Within PBEsol, Ni2ZnCa2 in Immm, no. 71 is found to have a volume per atom of 18.4 A^3/atom.
Na6OPo2 in P-3m1, no. 164 was studied in PET-MAD-S 1.6 (machine-learned potential), where its c44 equals 15.61 GPa, its Hill-averaged Poisson ratio equals 0.239, its polycrystalline longitudinal sound velocity equals 3.127 km/s, its isotropic aggregate VS equals 1.831 km/s and its Debye temperature ΘD from the average sound velocity equals 207.8 K.
InGeO3 in P-31m was studied in r2SCAN+rVV10, where its computed energy band gap equals 1.94 eV.
Within HSE06+D3(BJ), Sc2LaF3At6 in Cm, no. 8 is found to have a K0 of 35 GPa.